| Formula | System | Functional | Remark | Isotropic component of the tin-119 hyperfine tensor [MHz] | Anisotropic ¹¹⁹Sn hyperfine coupling constant b (A∥ = a + 2b) [MHz] |
|---|---|---|---|---|---|
| rutile SnO2 | Ni incorporated on the Sn sublattice, charge -2, spin 1, about D2h symmetry, nucleus: Sn with 6 O at 2.01 to 2.09 Å, 3.68 Å from the atom with the most spin, mean of 4 alike | hybrid DFT (HSE06) | the isotropic part lacks core polarization | -37.8 | -1.50 |